Computed values

orthorhombic F2 O2 Sn3 [Pnma] was studied in r2SCAN+rVV10, where its oxygen electric field gradient (V_zz) equals 1.54 ×10²¹ V/m², its electric field gradient asymmetry η at the oxygen nucleus equals 0.24, its absolute value of eQV_zz/h at the oxygen nucleus equals 0.956 MHz and its O NQR frequency ν_NQR (highest line) equals 0.283 MHz.

monoclinic C14H12B2F8N2O2 [P21/c] was studied in r2SCAN+rVV10, where its average QTAIM charge of C equals 0.36 e, its average QTAIM charge of H equals 0.15 e, its average QTAIM charge of B equals 2.52 e, its average QTAIM charge of O equals -1.14 e, its average QTAIM charge of N equals -1.33 e and its average QTAIM charge of F equals -0.86 e.

monoclinic Cu1 K2 O12 P4 [Cc] was studied in r2SCAN+U, where its magnetic moment per atom equals 0.05 μB per atom.

Within r2SCAN, half-Heusler VCoSb is found to have a local magnetic moment on V of 1.56 Bohr magnetons, a local magnetic moment on Co of -0.73 Bohr magnetons and a local magnetic moment on Sb of -0.05 Bohr magnetons.

tetragonal Al8 Au4 Ba1 Si1 [I4/mmm] was studied in r2SCAN, where its interband ε_2 at 3 eV equals 15 and its interband ε_2 at 5 eV equals 6.8.

rhombohedral Cu1 F6 Li2 Na1 [R3] was studied in r2SCAN, where its per-atom electron population of the occupied Cu(3d) states equals 8.7, its centroid of the occupied Cu 3d PDOS (E_VBM = 0) equals -3.02 eV, its per-atom electron population of the occupied F(2p) states equals 5.7 and its centroid of the occupied F 2p PDOS (E_VBM = 0) equals -1.77 eV.

Within r2SCAN, monoclinic Bi3 In5 S12 [C2/m] is found to have an average QTAIM atomic volume of Bi of 22.6 Å3, an average QTAIM atomic volume of In of 15.4 Å3 and an average QTAIM atomic volume of S of 26.9 Å3.

monoclinic Au2 Ni4 Sn7 [C2/m] was studied in r2SCAN, where its width of the energy range where the principal components of Re ε differ in sign equals 0.00 eV and its avg. Im ε_inter for λ from 800 to 2500 nm equals 39.

hexagonal Ba1 Ga2 Pd3 [P6/mmm] was studied in r2SCAN, where its Fermi-level DOS projected onto Ba 5d orbitals (per eV per Ba atom) equals 0.17, its Fermi-level DOS projected onto Pd 4d orbitals (per eV per Pd atom) equals 0.13, its Fermi-level DOS projected onto Ga 4s orbitals (per eV per Ga atom) equals 0.046 and its Fermi-level DOS projected onto Ga 4p orbitals (per eV per Ga atom) equals 0.28.

Within r2SCAN, tetragonal Cs2 Mg5 Sn3 [I4/mmm] is found to have an avg. Im ε_inter for λ from 800 to 2500 nm of 6.2.

Within r2SCAN+U, AgNiF3 [R-3] is found to have an electron effective mass m_n* (density of states) of 0.34 m₀, a CB effective density of states at 300 K of 4.9e+18 cm⁻³, an energy difference from the first conduction band to the next with the same spin of 2.26 eV, a separation between the spin-up and spin-down conduction band minima of 0.09 eV, an effective mass (holes) of 4.2 m₀ and a DOS effective mass m*_DOS (holes) of 6.4 m₀.

orthorhombic Ca1 In3 Ni2 [Cmcm] was studied in r2SCAN, where its per-atom electron population of the occupied Ni(3d) states equals 9.0, its barycentre of the filled part of the Ni 3d band referenced to the Fermi energy equals -1.73 eV, its per-atom electron population of the occupied In(5s) states equals 1.2, its barycentre of the filled part of the In 5s band referenced to the Fermi energy equals -5.83 eV, its per-atom electron population of the occupied In(5p) states equals 2.4 and its barycentre of the filled part of the In 5p band referenced to the Fermi energy equals -3.13 eV.